TaSi3C2Ge2 [P-4m2, No. 115] | OFR2 | atomic volume: 14.5 Å3/atom
LaSmRh4Si4 [Cmmm, No. 65], +1% biaxial strain in the (010) plane | CHGNet 0.3.0 (machine-learned potential) | atomic volume: 17.4 Å3/atom
Zr3TaC4 [Pm-3m] | PET-MAD-S 1.6 (machine-learned potential) | atomic volume: 12.5 Å3/atom
Ti5Mg3 [Cmmm, No. 65] | LDA | atomic volume: 17.3 Å3/atom
MnPtCu2 [P4/mmm, No. 123], at 10 GPa | SevenNet-0 (machine-learned potential) | atomic volume: 12.3 Å3/atom
NaClF [I4/mmm, No. 139], -0.8% biaxial strain in the (110) plane | HSE | atomic volume: 17.7 Å3/atom
Pd3ZnO6 [Cmmm, No. 65], -1% uniaxial strain along [010] | GGA-PBEsol | atomic volume: 10.8 Å3/atom
Ca2SO [Pmma, No. 51] | r²SCAN | atomic volume: 18.4 Å3/atom
LaCoSb [I41md, No. 109] | LDA | atomic volume: 22.4 Å3/atom
Ti3Al3CN5 [P3m1, No. 156] | GGA-PBEsol | atomic volume: 9.0 Å3/atom
IrRu5 [Cmmm, No. 65], -1% biaxial strain in the (001) plane | PET-OMAD-S (machine-learned potential) | atomic volume: 13.3 Å3/atom
Au2InAlSSe3 [P1, No. 1] | PET-OMAD-S (machine-learned potential) | atomic volume: 24.1 Å3/atom